First-principles data

Task: estimate the PBEsol result for PbO2 [C2/m] (at 12 GPa).
Answer: lowest optical phonon at the zone centre (negative if imaginary) 49.52 cm⁻¹

Q: What does r2SCAN give for tetragonal AuMnSc$_{2}$C [P4/mmm, No. 123] (at 2 GPa) (remark: not the ground state)?
A: The lowest optical phonon at the zone centre (negative if imaginary) is 77.17 cm⁻¹.